{"compound": "AlB5N5P", "space_group": "P3m1, No. 156", "method": "r2SCAN+D3(BJ)", "density of states within about 0.4 eV of the Fermi level [states/eV per atom]": 0.117}
{"compound": "CSi3O8", "space_group": "C2/m, No. 12", "method": "r²SCAN", "energy of formation [eV/atom]": -1.91}
{"compound": "Co3Fe", "space_group": "Pm-3m", "method": "PW91", "density of states within about 0.2 eV of the Fermi level [states/eV per atom]": 1.020, "spin polarisation near the Fermi level [%]": -67.57, "largest spin moment on one atom [μB]": 2.595}
{"compound": "cobalt palladium nickel germanide Co2Pd3Ni3Ge8", "space_group": "Pm, No. 6", "system": "+1.6% equibiaxial strain in (100)", "method": "SevenNet-0 (machine-learned potential)", "energy relative to the unstrained cell [meV/atom]": 1.966, "mean in-plane stress, positive in tension [GPa]": 1.369}
{"compound": "rock salt boron nitride", "method": "LDA (VWN)", "remark": "doubtful: it includes the strain energy of another functional's geometry", "energy relative to the P63/mmc structure [meV/atom]": 1652}
{"compound": "ordered Al0.4Sc0.6N", "space_group": "C2/m, No. 12", "method": "GGA-PBEsol", "calculated smallest direct gap [eV]": 1.430}
{"compound": "Sn3GeSi2N8", "space_group": "Pm, No. 6", "method": "PBE+D3(BJ)", "mean electron mass [m_e]": 0.25}
{"compound": "niobium tungsten sulfide NbWS4", "space_group": "P-6m2, No. 187", "method": "LDA (VWN)", "density of states within about 0.2 eV of the Fermi level [states/eV per atom]": 0.424}